First-principles data

Compound	Symmetry	Theory	Remark	Result
CoTiRuO6	P-31c	r2SCAN+U	-	plasma frequency ωp 1.14 eV; root mean square (RMS) electron velocity on the Fermi surface 1.37 ×10⁵ m/s; ρλ 55.1 ×10⁻¹⁶ Ω m²; minimum unscreened plasma frequency 0.99 eV; ħω_p (max) 1.40 eV; ρλ product along the best axis 41.6 ×10⁻¹⁶ Ω m²
Ba2CrO4	P2_1/c, #14	r2SCAN+U shifted to the HSE06 gap	-	n (λ = 589 nm, E at 9° to c) 1.94; principal refractive index at 589 nm (axis close to the bc-plane normal) 1.99; refractive index nb at 589 nm 2.02
Fe2ZnGa	P4/mmm, #123	DFT-r2SCAN	metallic, and in good metals electrons carry most of the heat	bulk-to-shear modulus ratio 3.21; longitudinal wave velocity 4.95 km s⁻¹; shear sound velocity 2.32 km s⁻¹; mean sound speed 2.62 km s⁻¹; θD 333 K; minimum lattice thermal conductivity 0.98 W m⁻¹ K⁻¹
Na2UGeTe4	P2/m, #10	r2SCAN+rVV10	-	n(Te 5s) per atom summed over filled states 1.7; occupied Te 5s band center relative to the valence band maximum -10.72 eV; n(Te 5p) per atom summed over filled states 4.5; occupied Te 5p band center relative to the valence band maximum -2.18 eV